Calculated properties

When the gas-phase reaction ZrCl4(OMe2) → ZrCl4 + Me2O is calculated with PBE0-D3(BJ) (remark: not checked against measurements), the enthalpy of bond dissociation at 298 K is 64.7 kJ/mol and the entropy change of the reaction at 298 K and 1 bar is 148 J/(mol K).
When the gas-phase reaction YCp2(SiMe3) → YCp2 + SiMe3 is calculated with r2SCAN-D4//PBE0-D3(BJ) (remark: not checked against measurements), the enthalpy of bond dissociation at 298 K is 225.6 kJ/mol.
We ran ωB97M(2)//PBE0-D3(BJ) on the gas-phase reaction Mg(NCO)2 → Mg(NCO) + NCO (remark: not checked against measurements) and found that its enthalpy of bond dissociation at 298 K is 449.9 kJ/mol.
When the gas-phase reaction Pt(PMe3)3 → Pt(PMe3)2 + PMe3 is calculated with r2SCAN-D4//PBE0-D3(BJ) (remark: not checked against measurements), the enthalpy of bond dissociation at 298 K is 104.0 kJ/mol.
We ran ωB97M-V//PBE0-D3(BJ) on the gas-phase reaction VCl3I → VCl3 + I (remark: unsure, as CCSD(T) disagrees) and found that its enthalpy of bond dissociation at 298 K is 124.3 kJ/mol, its ΔG (298 K, 1 bar) is 85 kJ/mol, its ΔG (500 K, 1 bar) is 58 kJ/mol and its ΔG (700 K, 1 bar) is 31 kJ/mol.
We ran PBE0-D3(BJ) on the gas-phase reaction Nb(vinyl)Cl4 → NbCl4 + vinyl (remark: not checked against measurements) and found that its enthalpy of bond dissociation at 298 K is 192.1 kJ/mol and its entropy change of the reaction at 298 K and 1 bar is 172 J/(mol K).
We ran ωB97M(2)//PBE0-D3(BJ) on the gas-phase reaction HfF4(CO) → HfF4 + CO (remark: not checked against measurements) and found that its enthalpy of bond dissociation at 298 K is 30.3 kJ/mol.
We ran PBE0-D3(BJ) on the gas-phase reaction Ti(C5Me5)Br3 → Ti(C5Me5)Br2 + Br (remark: the functionals disagree widely) and found that its enthalpy of bond dissociation at 298 K is 295.6 kJ/mol and its entropy change of the reaction at 298 K and 1 bar is 146 J/(mol K).
When the gas-phase reaction YI → Y + I is calculated with ωB97M(2)//PBE0-D3(BJ) (remark: not checked against measurements), the enthalpy of bond dissociation at 298 K is 359.2 kJ/mol.
We ran r2SCAN-D4//PBE0-D3(BJ) on the gas-phase reaction Hf(NH2)4 → Hf(NH2)3 + NH2 (remark: not checked against measurements) and found that its enthalpy of bond dissociation at 298 K is 418.1 kJ/mol.
We ran r2SCAN-D4//PBE0-D3(BJ) on the gas-phase reaction CoCp(CO)(CNMe) → CoCp(CNMe) + CO (CNMe: methyl isocyanide) (remark: this method missed its lab check) and found that its enthalpy of bond dissociation at 298 K is 190.4 kJ/mol.
When the gas-phase reaction Hf(OiPr)4 → Hf(OiPr)3 + OiPr is calculated with ωB97M(2)//PBE0-D3(BJ) (remark: not checked against measurements), the enthalpy of bond dissociation at 298 K is 498.7 kJ/mol.
When the gas-phase reaction TaCl4(Me-amd) → TaCl4 + Me-amd (Me-amd: N,N'-dimethylacetamidinato) is calculated with PBE0-D3(BJ) (remark: not checked against measurements), the enthalpy of bond dissociation at 298 K is 373.1 kJ/mol and the entropy change of the reaction at 298 K and 1 bar is 186 J/(mol K).
We ran PBE0-D3(BJ) on the gas-phase reaction Al(Me-amd)3 → Al(Me-amd)2 + Me-amd (Me-amd: N,N'-dimethylacetamidinato) (remark: not checked against measurements) and found that its enthalpy of bond dissociation at 298 K is 440.0 kJ/mol and its entropy change of the reaction at 298 K and 1 bar is 195 J/(mol K).
When the gas-phase reaction TiCl3(NEt2) → TiCl3 + NEt2 is calculated with PBE0-D3(BJ) (remark: not checked against measurements), the enthalpy of bond dissociation at 298 K is 289.1 kJ/mol and the entropy change of the reaction at 298 K and 1 bar is 182 J/(mol K).
When the gas-phase reaction Ga(Me-amd)3 → Ga(Me-amd)2 + Me-amd (Me-amd: N,N'-dimethylacetamidinato) is calculated with PBE0-D3(BJ) (remark: not checked against measurements), the enthalpy of bond dissociation at 298 K is 342.7 kJ/mol and the entropy change of the reaction at 298 K and 1 bar is 198 J/(mol K).